r2SCAN gives Mo10CuRhAl4 in I-42m a formation energy per atom of -0.1 eV per atom.